Simulation summary

When H loss from C6H6* to give H* and cyclic CCHCHCHCHCH* on Rh(100) is calculated with rev-vdW-DF2 (remark: not checked against measurements), the ΔE of reaction with adsorbates at infinite separation is 0.91 eV.